DFT-PBEsol predicts that NaCuMgSnSe4 in I-4 (remark: without LO-TO splitting) has a maximum zone-center phonon frequency (no LO-TO splitting) of 283 cm^-1.

DFT-PBEsol predicts that Cs2TlPO4 in Imm2 (remark: without LO-TO splitting) has a maximum zone-center phonon frequency (no LO-TO splitting) of 991 cm^-1.